crystal; case; functional; remark; O-vacancy filling reaction energy vs. ½Cl₂ (q_empty = 0, q_filled = +1, EF at CBM, favorable below zero) [eV]; O-vacancy filling reaction energy vs. ½Cl₂ (q_empty = +2, q_filled = +1, EF at CBM, favorable below zero) [eV]
O-site Cl dopant in a-InGaZnO₄; on O site, pre-defect bond distances to Ga/Zn/In = 1.82/2.01/2.11 Å; HISS; "a learned potential made the glass; not checked against measurements; one site in one model"; -1.50; -2.46